First-principles data

HSE06+SOC gives hole transport in Bi2Ge2Se5 (space group P-3m1, No. 164) a 900 K Seebeck coefficient when doped to 1e+18 carriers per cubic centimeter of 116 uV/K.
r2SCAN+SOC predicts that n-type carriers in rhombohedral bismuth triselenide (space group R-3m, No. 166) (remark: The undoped crystal's own electrons and holes change the coefficient by 10 μV/K or more up to 10¹⁸ per cm³ at 300 K, up to 10¹⁹ at 600 K and up to 10¹⁹ at 900 K, and the second set's often at heavier doping and lower temperature too. Those values hang on the gap, and on giving electrons and holes the same relaxation time. r2SCAN usually makes a gap too narrow. HSE06 gives these bands a gap of 0.09 eV) has a 900 K Seebeck coefficient when doped to 1e+18 carriers per cubic centimeter of -22 uV/K and a 900 K Seebeck coefficient when doped to 1e+19 carriers per cubic centimeter of -65 uV/K.
HSE06+SOC predicts that hole transport in cesium octafluororhenate(VII) (space group P4/nmm, No. 129) (remark: The holes are so heavy that they may hop rather than move in bands, which the calculation assumes) has a 900 K Seebeck coefficient when doped to 1e+18 carriers per cubic centimeter of 852 uV/K, a 900 K Seebeck coefficient when doped to 1e+19 carriers per cubic centimeter of 654 uV/K, a 900 K Seebeck coefficient when doped to 1e+20 carriers per cubic centimeter of 455 uV/K and a 900 K Seebeck coefficient when doped to 1e+21 carriers per cubic centimeter of 253 uV/K.
HSE06+SOC gives hole transport in palladium arsenide (Pd2As) (space group Cmc2_1, No. 36) a 900 K Seebeck coefficient when doped to 1e+20 carriers per cubic centimeter of 1 uV/K.